| Compound | Symmetry | System | Theory | Remark | Result |
|---|---|---|---|---|---|
| tellurium-doped Si3Ge (P-4m2) containing 3.8×10²⁰ cm⁻³ of substitutional Te_Si (1.04% of that sublattice) | - | ordered alloy, neutral dopants (periodic supercell), site neighbored by 2 Si and 2 Ge, pristine r2SCAN lattice, site symmetry mm2, spin-orbit coupling excluded | LAK on r²SCAN geometries | not checked against measurements; another form is close in energy, and other methods may prefer it; its carriers are neither clearly free nor bound | energy of the conduction valley at 0.33 along Γ→Z above the CBM, undoped host 0.156 eV; change in the conduction valley energy at 0.33 of the Γ→Z path relative to the band edge due to doping -0.051 eV |
| 4H-silicon carbide | - | pair made of antisite silicon on the carbon sublattice and a boron atom occupying a carbon lattice site, 4H polytype, charge 0, spin 1/2, on the quasi-cubic site of C and the quasi-cubic site of C, about C1 symmetry, nucleus: Si with 4 C at 1.88 to 1.89 Å, 4.78 Å from the atom with the most spin | PBEsol on HSE06 geometries | - | integrated spin magnetization in the atom's Voronoi volume 0.011 electrons |
| Ta(CH3)3Cl2* + NH2* formation from Ta(CH3)3(NH2)Cl2* on the (10-11) plane of ε-TaN with a terminating N layer | - | - | harmonic transition-state theory on optB88-vdW//rev-vdW-DF2 | the same calculation in rev-vdW-DF2 missed its lab check on barriers; the barrier may be too low, as DFT didn't follow the whole path | log10 k_b (s⁻¹ per site, unit coverages) at 300 °C -2.9 |
| a shorted capacitor of wurtzite Al0.67Sc0.33N (0001) between Nb(111) electrodes | - | 8 cation planes thick, ordered alloy with zigzag chains of the rarer cation, bcc Nb strained to fit the film, abrupt single-domain model | LDA on r²SCAN+rVV10 geometries | the same calculation in HSE06 missed its lab check; the electrode is strained by up to 5.3% | φ_Bn at the interface where P points from the electrode into the film 0.84 eV; electron barrier Φ_e at the interface with positive bound polarization charge 0.61 eV; hole barrier height for polarization directed away from the interface 1.91 eV; hole barrier height for polarization directed toward the interface 2.14 eV |
| beta-gallium(III) oxide | - | pair made of a native oxygen interstitial and a zirconium atom occupying a gallium lattice site, charge 0, spin 1/2, on the Ga site with 6 O at a mean 2.00 Å, about C1 symmetry, nucleus: O with 1 Ga at 2.00 Å, 2 O at 2.05 to 2.19 Å and 1 Zr at 2.08 Å, part of the defect and with the most spin | HSE06 | this charge is never the stable one | ¹⁷O isotropic hyperfine coupling constant -36.9 MHz; axial component of the ¹⁷O hyperfine tensor, (A∥ − A_iso)/2 -107 MHz; ¹⁷O quadrupolar coupling constant C_Q -8.75 MHz; η 0.37; integrated spin magnetization in the atom's Voronoi volume 0.634 electrons; PAW-sphere s spin population of the atom 0.009 electrons |
| hydroxylated (101) face of α-cristobalite SiO2 with 4.9 OH nm⁻² present as single silanols | - | band of the antisymmetric deformation of CH3 bonded to N (2 modes per cell) at the reacting site after the step O-HfCl3* + MeNH2 → O-HfCl2(NHMe)* + HCl (earlier: HfCl4 binds at O-H and loses Cl as HCl), 1.6 nm² supercell | r²SCAN+rVV10 | such values missed their lab check in r2SCAN+rVV10; the product may have lower forms | intensity-weighted mean harmonic frequency 1496 1/cm; harmonic band position after H → D exchange 1075 1/cm |
| a 4-layer stack of GaSe in AbbA CaaC AbbA BaaB stacking | - | sites lettered from the bottom, anions in capitals | HSE06 on r²SCAN+rVV10 geometries | not checked against measurements | difference in mean electrostatic potential at the atomic sites (layer 2 minus layer 1, counted from the bottom) 23.7 mV; difference in mean electrostatic potential at the atomic sites (layer 3 minus layer 2, counted from the bottom) -16.1 mV; difference in mean electrostatic potential at the atomic sites (layer 4 minus layer 3, counted from the bottom) -8.4 mV |
| a rearranged form of amorphous Si3N4 with F and NH, after adsorbing 3.4 HF per nm² | - | 1.16 nm² cell | r²SCAN+rVV10 | a rebuilt layer, which a real surface needn't reach; from a provisional projection; one patch of a glass that a learned potential made | mean F-Si ICOHP for added F bonded to 1 Si -8.88 eV; ICOBI_avg (F–Si) for added F with 1 F–Si bonds 0.65 |
| MoC | P-6m2 | Y on Mo's site | PBEsol on r²SCAN geometries | not checked against measurements | dissolution energy of Y with elemental bulk Y and Mo as reference states 3.52 eV |
| surface step CH2CHCH(CH2)O* + O* → CH2CCH(CH2)O* + OH* on the (100) face of iridium | - | - | RPBE//rev-vdW-DF2 | not checked against measurements | ΔE_rxn (species adsorbed separately) -0.17 eV |
| bare monoclinic ZrO2(-111) | - | surface Zr atom (bonded to 6 O, and to C of the adsorbate; 1.1 Å below the adsorbate-free surface's top heavy atom) beside intact adsorbed CO, coverage 0.75 per nm² | PBEsol ΔSCF on r²SCAN+rVV10 geometries | its lab check passed, but had no case like this; its calibration, in a metal, may not carry over; less sure for a transition metal in a compound | Zr 3d5/2 core-level binding energy (CLBE, from the surface's pre-adsorption vacuum level, aligned to one measured peak) 186.59 eV |
| pre-reaction complex of the gas-phase ligand exchange Pt(CH3)2F4 + Al(CH3)3 → Pt(CH3)3F3 + Al(CH3)2F | - | multiplicity = 1 | r²SCAN-D4//ωB97X-D3(BJ) | not checked against measurements | relative enthalpy at 298 K (vs. separated reactants) -80.4 kJ/mol |
| RuO4 adsorbed on fluorinated rutile TiO2(110) with 5.2 terminal and 5.2 bridging F per nm² | - | associative (non-dissociative) adsorption at 0.87 nm⁻² | r²SCAN+rVV10 | not checked against measurements; depends on the slab's thickness; the surface is metastable, as it has a lower form | ΔE_ads (negative means binding) -0.38 eV |
| CH3 adsorbed on Si-terminated PtSi(011) (axes b < a < c) precovered with 4.4 PF3 per nm² | - | 1.58 nm² surface supercell | rev-vdW-DF2 | this method missed its lab check on clean surfaces; the layer rearranges into a lower form than its reference; an adsorbed state may be short-lived; the search may have missed a lower arrangement of the layer | binding energy to the surface (negative if bound) -2.85 eV; change in adsorbate binding energy from the clean surface (positive = weakened, negative = strengthened) 0.18 eV |
| gaseous HO2 | - | name: hydroperoxyl radical | G0W0@ωB97X-D3(BJ)//ωB97X-D3(BJ) | not checked against measurements | binding energy of the occupied level numbered 7 from the HOMO, degenerate sets counted once 19.8 eV; binding energy of the occupied level numbered 8 from the HOMO, degenerate sets counted once 27.0 eV; binding energy of the occupied level numbered 9 from the HOMO, degenerate sets counted once 28.2 eV; binding energy of the occupied level numbered 10 from the HOMO, degenerate sets counted once 36.7 eV; binding energy of the occupied level numbered 11 from the HOMO, degenerate sets counted once 37.6 eV |
| CoAl | Pm-3m | in tension along [221], other stresses relaxed | r²SCAN | run without spin, though a magnetic state lies lower at the highest stress; past the first instability in r2SCAN | lateral strain in the [1-10] direction at 17.5% elongation -1.8 %; lateral strain in the [1-10] direction at 20% elongation -2.3 %; lateral strain in the [1-10] direction at 22.5% elongation -2.4 %; lateral strain in the [1-10] direction at 25% elongation -2.6 %; lateral strain in the [1-10] direction at 27.5% elongation -2.8 %; lateral strain in the [1-10] direction at 30% elongation -3.0 % |